Calculated properties

InVN2Cl2 in Cm by PBE+rVV10L (remark: doubtful) => average electron effective mass 8.49 m_0
Si2CGe in #8, +2% biaxial strain in the (001) plane by GGA-PBEsol => unit-cell edge length a 13.19 Å, length of lattice vector b 3.510 Å, c lattice constant 8.375 Å, ρ 3.778 g/cm³, average nearest-neighbour interatomic distance 2.048 Å, minimum first-shell coordination distance d_min of Ge 2.309 Å
VPtSe4 in P-3m1 by rev-vdW-DF2 => calculated VBM–CBM gap 0.00 eV
NbZr2TiO8 in C2/m by MACE-MPA-0 (machine-learned potential) => GH 81.91 GPa, polycrystalline Young's modulus (Hill) 215.0 GPa
HfGeO4 in Pnc2 by SevenNet-0 (machine-learned potential) (remark: doubtful: the cell is unstable against strain in DFT) => GH 32.65 GPa, polycrystalline Young's modulus (Hill) 92.10 GPa, polycrystalline Poisson's ratio ν (Hill average) 0.410, polycrystalline longitudinal sound velocity 5.187 km s⁻¹, transverse elastic wave velocity in the polycrystal 2.023 km s⁻¹, Debye temperature from elastic wave velocities 307.7 K
Sc3In2N5 in #139 by r²SCAN => cell volume per atom 11.9 Å³/atom
rock-salt NaCl in Fm-3m, -3% uniaxial strain along [111] by PBE+D3 => calculated VBM–CBM gap 5.01 eV [measured: unstrained NaCl (rock salt (B1), Fm-3m): band gap = 8.44 eV]
Co in Fm-3m by GGA-PBEsol => bulk elastic modulus 241 GPa [measured: bulk modulus = 187 GPa (fcc)]
SnSi5 in #44 by GFN1-xTB (tight binding) => bulk elastic modulus 84 GPa
In8P3As2Sb3 in #6, +3% biaxial strain in the (100) plane, other dimensions held by GGA-PBEsol => average nearest-neighbour interatomic distance 2.661 Å, minimum first-shell coordination distance d_min of In 2.586 Å, longest In–X distance (X = first-shell neighbor) 2.878 Å
GaAl2As2Sb in #44 by HSE06@PBE => calculated VBM–CBM gap 1.70 eV
Na2AgInP2 in #115 by GGA-PBE => unit-cell edge length a 4.273 Å, c lattice constant 7.174 Å, ρ 4.192 g/cm³, average nearest-neighbour interatomic distance 2.786 Å